Calculated properties

L12 Rh3Ti
functional: PET-OMAD-S (machine-learned potential)
minimum optical phonon frequency ω_min at the Γ point (imaginary modes negative): 169.0 cm-1

Mg3ZnS3Se in R3m, (11-20)-plane biaxial strain: +1.5%
functional: r2SCAN meta-GGA
lattice parameter a: 4.032 Å
unit-cell edge length c: 39.97 Å
calculated density: 2.813 g cm⁻³
nearest-neighbor distance averaged over all atoms: 2.435 Å
minimum distance from Se to its nearest neighbors: 2.526 Å
first-shell Se bond distance (max.): 2.594 Å

TlRb2I3 in Immm, (001)-plane biaxial strain: +1.5%
functional: DFT (PBEsol)
cell volume per atom: 46.6 Å^3/atom

brookite titanium dioxide, shear strain of +4.5% between the [100] and [001] directions
functional: CHGNet 0.3.0 (machine-learned potential)
remark: without LO-TO splitting
highest phonon wavenumber at q = 0 (without LO–TO splitting): 798 cm-1
experiment: unstrained TiO2 (rutile, P42/mnm): highest zone-centre phonon = 826 cm⁻¹ (single crystal, B2g mode)